DFT results

K4SnO3 (Pbca) by DFT-r2SCAN → mean net atomic charge of K from Bader analysis 0.80 e, mean net atomic charge of Sn from Bader analysis 1.06 e, mean net atomic charge of O from Bader analysis -1.42 e
NaPdPb (Fmmm) by DFT-r2SCAN → mean net atomic charge of Na from Bader analysis 0.79 e, mean net atomic charge of Pd from Bader analysis -0.71 e, mean net atomic charge of Pb from Bader analysis -0.08 e
stannite Cu2HgSnTe4 by r²SCAN+rVV10 → mean net atomic charge of Cu from Bader analysis 0.21 e, mean net atomic charge of Hg from Bader analysis 0.14 e, mean net atomic charge of Sn from Bader analysis 0.76 e, mean net atomic charge of Te from Bader analysis -0.33 e
NaLiCeF6 (P-31c) by DFT-r2SCAN → mean net atomic charge of Na from Bader analysis 0.91 e, mean net atomic charge of Li from Bader analysis 0.92 e, mean net atomic charge of Ce from Bader analysis 2.63 e, mean net atomic charge of F from Bader analysis -0.74 e
Mg$_{7}$In$_{4}$ (P-6m2) by DFT-r2SCAN → mean net atomic charge of Mg from Bader analysis 1.41 e, mean net atomic charge of In from Bader analysis -2.47 e
KBaAmO$_{4}$ (I4mm) by DFT-r2SCAN → mean net atomic charge of K from Bader analysis 0.84 e, mean net atomic charge of Ba from Bader analysis 1.58 e, mean net atomic charge of Am from Bader analysis 2.39 e, mean net atomic charge of O from Bader analysis -1.20 e
Hf$_{5}$Ti$_{5}$Sn$_{6}$ (Amm2) by DFT-r2SCAN → mean net atomic charge of Hf from Bader analysis 1.00 e, mean net atomic charge of Ti from Bader analysis 1.01 e, mean net atomic charge of Sn from Bader analysis -1.68 e
Zr$_{2}$TiNbO (P4/mmm) by DFT-r2SCAN → mean net atomic charge of Zr from Bader analysis 0.90 e, mean net atomic charge of Ti from Bader analysis 0.78 e, mean net atomic charge of Nb from Bader analysis -1.07 e, mean net atomic charge of O from Bader analysis -1.52 e